Computed values

Lu3GaC in Pm-3m by WC => DOS within ~0.2 eV of EF 0.168 states/eV per atom
RuPtCuAl in F-43m by r²SCAN => DOS within ~0.2 eV of EF 0.872 states/eV per atom, average Fermi velocity 3.670 10⁵ m/s, isotropically averaged Drude plasma energy 5.452 eV, mean ρ0 × λ over crystal directions 7.032 10⁻¹⁶ Ω m²
CdPtNiPb in F-43m by N12-SX => DOS within ~0.2 eV of EF 0.352 states/eV per atom, average Fermi velocity 8.427 10⁵ m/s
RuZn6 in Fm-3m by r²SCAN => DOS within ~0.2 eV of EF 0.382 states/eV per atom
Zr5Hg in P4/mmm by LDA => DOS within ~0.2 eV of EF 1.022 states/eV per atom
WRu5Si4 in P4/mmm by GGA-PBEsol (remark: doubtful) => DOS within ~0.2 eV of EF 0.256 states/eV per atom
FeB-type MnB in Pnma, -1% biaxial strain in the (100) plane by HSE06 => DOS within ~0.2 eV of EF 0.260 states/eV per atom, spin polarization P close to the Fermi level -17.97 %, highest spin moment of any atom 3.305 Bohr magnetons
CaPdGa2Ge in I4mm by GGA-PBEsol => DOS within ~0.2 eV of EF 0.323 states/eV per atom, G_VRH 29.99 GPa, E_Hill 79.92 GPa, C11 110.3 GPa, C12 42.45 GPa, C13 74.32 GPa